First-principles data

Within r2SCAN meta-GGA, FrCsAgInCl6 (F-43m) is found to have a density of 4.476 g/cm³, a mean distance to the nearest neighbour of 2.799 Å, a lattice constant a of 10.55 Å, a mean distance from Fr to its 12 nearest neighbours of 3.731 Å and a mean distance from Cs to its 12 nearest neighbours of 3.731 Å.

Within DFT (PBEsol), MoAl₂ (Cmmm) is found to have a formation energy of -0.2 eV/atom.

CaBiAsO₆ (P312) was studied in RS-DDH, where its calculated smallest direct gap equals 4.164 eV.

Within DFT (PBEsol), Li₂SiS₃ (Cc) is found to have a mean electronic relative permittivity of 4.470 and a long-wavelength refractive index (mean over directions) of 2.114.

Ba4SbI2Cl3 (Cm) was studied in HSE06 hybrid DFT, where its electron effective mass equals 0.50 m_e.

MgAg₂SiSe₄ (I-42m) (+3% strain along [001], no Poisson relaxation) was studied in DFT (PBEsol), where its energy relative to the unstrained cell equals 4.689 meV/atom and its uniaxial stress, positive in tension equals 2.007 GPa.

Within HSE06 hybrid DFT, BeHgPb2As4 (I-42m) is found to have a calculated band gap of 0.0 eV.

Within PET-OMat-S+D3(BJ) (machine-learned potential), half-Heusler lithium zinc arsenide is found to have a volume of 17 Å³/atom.

ZrIrNiSi₂ (I-4m2) was studied in PBEsol+DMFT, where its largest lasting moment of a d shell in the paramagnet equals 0.088 μB, its largest instantaneous moment of a d shell equals 1.000 μB and its mass enhancement of the quasiparticles equals 1.100.

RbKNaTiOF₅ (Imm2) was studied in DFT (PBEsol), where its mean electronic relative permittivity equals 2.377 and its long-wavelength refractive index (mean over directions) equals 1.542.

Within r2SCAN meta-GGA, Sn2Si3Ge5 (R3m) is found to have a calculated band gap of 0.0 eV.

BaSn2Te3 (P-3m1) was studied in r2SCAN meta-GGA, where its hole mass (harmonic mean over directions) equals 0.201 m_e.

ZrRh2Ni (P4/mmm) was studied in DFT (PBEsol), where its lowest optical phonon at the zone centre (negative if imaginary) equals 156.5 cm⁻¹.

Within DFT (PBEsol), VTa₂B₂ (P4/mbm) is found to have a bulk modulus of 281 GPa.

Fe₂Pt₃Ni (C2/m) was studied in N12, where its magnetic moment equals 1.2 μB/atom.

Within DFT-LDA, bismuth oxyselenide (I4/mmm) (at 2.5 GPa) is found to have a calculated smallest direct gap of 1.617 eV.